r²SCAN run on Ba3Nb0.5As1.5O8 (R-3m), random alloy finished: formation energy = -2.68 eV per atom
r²SCAN+rVV10 run on K2Hg2PtCl8 (C2/m) finished: formation energy = -1.27 eV per atom
r²SCAN run on VxLu1−xB2 (x = 0.5) (P6/mmm), substitutionally disordered alloy finished: formation energy = -0.72 eV per atom
r²SCAN run on Y0.35Sc0.65VO4 (I41/a), random alloy finished: formation energy = -3.16 eV per atom
r²SCAN run on ZnCr3(SO4)6 (R3) finished: formation energy = -1.63 eV per atom
r²SCAN+rVV10 run on AgNb2PS10 (C2/c) finished: formation energy = -0.66 eV per atom
r²SCAN run on Mo3Si0.75Ga0.25 (Pm-3n), substitutionally disordered alloy finished: formation energy = -0.30 eV per atom
r²SCAN+rVV10 run on HgS1−xTex (x = 0.762) (P3_221), substitutionally disordered alloy finished: formation energy = -0.15 eV per atom
r²SCAN run on Ca(LuxAl1−x)2O4 (x = 0.25) (Pnma), substitutionally disordered alloy finished: formation energy = -3.32 eV per atom
r²SCAN+rVV10 run on BaSrIrGa (R3m) finished: formation energy = -0.45 eV per atom
r²SCAN run on Ta1.5Zr1.5AlC2 (P6_3/mmc), substitutionally disordered alloy finished: formation energy = -0.75 eV per atom
r²SCAN run on Sr2Cu2HfS5 (C2/m) finished: formation energy = -1.63 eV per atom
r²SCAN+rVV10 run on AlSb1−xNx (x = 0.036) (F-43m), substitutionally disordered alloy finished: formation energy = -0.24 eV per atom
r²SCAN run on Ga27As26N (P1) finished: formation energy = -0.43 eV per atom
r²SCAN+rVV10 run on Ag2SnSe3 (Imm2) finished: formation energy = -0.25 eV per atom
r²SCAN run on Ni1.5Pd1.5B (Pnma), substitutionally disordered alloy finished: formation energy = -0.17 eV per atom
r²SCAN run on MnxPd1−xNiAs (x = 0.722) (P-62m), substitutionally disordered alloy finished: formation energy = -0.36 eV per atom
r²SCAN run on FexY1−xPd3 (x = 0.75) (Pm-3m), substitutionally disordered alloy finished: formation energy = -0.31 eV per atom
r²SCAN run on Ti5Ge1.5Si1.5 (P6_3/mcm), substitutionally disordered alloy finished: formation energy = -0.78 eV per atom
r²SCAN run on hexagonal Co3N finished: formation energy = 0.17 eV per atom
r²SCAN+rVV10 run on ordered Sb2Se0.75S2.25 (P-1) finished: formation energy = -0.31 eV per atom
r²SCAN run on BaxCa1−xWO4 (x = 0.65) (C2/c), substitutionally disordered alloy finished: formation energy = -2.85 eV per atom
r²SCAN run on Au3In0.25Sc0.75 (Pmmn), substitutionally disordered alloy finished: formation energy = -0.54 eV per atom
r²SCAN+U+rVV10 run on MoSCl3 (C2/c) finished: formation energy = -0.90 eV per atom
r²SCAN+rVV10 run on TlAuSe6 (P-1) finished: formation energy = -0.04 eV per atom
r²SCAN run on ZnNi2O4 (I4_1/a) finished: formation energy = -1.28 eV per atom
r²SCAN+rVV10 run on (BixIn1−x)2Se3 (x = 0.9445) (R-3m), substitutionally disordered alloy finished: formation energy = -0.45 eV per atom
r²SCAN run on Ca2NBr (R-3m) finished: formation energy = -1.64 eV per atom
r²SCAN run on IrAl2.25Mg0.75 (P6_3/mmc), substitutionally disordered alloy finished: formation energy = -0.70 eV per atom
r²SCAN run on Hf3.75Sc1.25Ge4 (Pnma), substitutionally disordered alloy finished: formation energy = -0.79 eV per atom
r²SCAN+rVV10 run on HfxZr1−xS3 (x = 0.9) (P2_1/m), substitutionally disordered alloy finished: formation energy = -1.40 eV per atom
r²SCAN+U run on NixZn1−xTiO3 (x = 0.125) (R-3), substitutionally disordered alloy finished: formation energy = -2.64 eV per atom